DFT results

- tetragonal Mn$_{2}$Fe$_{2}$Co (I4/mmm): HSE06 DOS within ~0.4 eV of E$_{F}$ 0.371 states/eV per atom, spin polarisation of the electronic states near the Fermi level -37.90 %, max. atomic spin moment m$_{s}$ 3.654 μB
- tetragonal TiNb$_{2}$Mo$_{5}$ (I4/mmm), $\mathrm{Cr_{Mo}}$ center (next to 2 Mo, 4 Nb and 2 Ti), Cr doping level: 10%: WC (remark: doubtful: the k-mesh, or the interpolation on it, may be too coarse) DOS within ~0.4 eV of E$_{F}$ 0.835 states/eV per atom